## monoclinic MgSc<sub>2</sub>TaN<sub>4</sub> (magnesium scandium tantalum nitride) [P2/m], v<sub>N</sub><sup>×</sup> center (next to 2 Mg, 3 Sc and 1 Ta), 32-atom supercell, referenced to the pure elements
optB86b-vdW results
remark: doubtful: it includes the strain energy of another functional's geometry
defect formation energy: 3.98 eV

## trigonal LiBaInCl<sub>6</sub> (lithium barium indium chloride) [P312], (11-20) surface plane, slab thickness = 13.1 Å
HISS results
calculated E<sub>gap</sub>: 5.10 eV

## tetragonal La<sub>6</sub>AgGa intermetallic [I4/mmm], (100) surface plane, slab thickness = 5.3 Å
r2SCAN meta-GGA results
near-Fermi-level density of states (DOS, window half-width ≈ 0.2 eV): 1.240 states/eV per atom

## monoclinic Sr<sub>2</sub>AgGa intermetallic [P2<sub>1</sub>/m], Na<sub>Sr</sub> center (next to 4 Ag and 3 Ga), 1/16 substitution
PET-OMAD-S (machine-learned potential) results
energy of substitution: 0.69 eV